Computed values

SCAN predicts that ordered HgS0.25Se0.75 in P3m1, #156 has a formation energy of -0.17 eV atom⁻¹.

TPSS gives BaLu2Zr in P-6m2 (remark: doubtful: it includes the strain energy of another functional's geometry) a formation energy of 0.24 eV atom⁻¹.

PBEsol gives Li4CaHgSn2 in R-3m (remark: doubtful: it includes the strain energy of another functional's geometry) a formation energy of -0.44 eV atom⁻¹.

r2SCAN predicts that NbTi2Mo3N6 in P3m1, #156 has a formation energy of -0.94 eV atom⁻¹.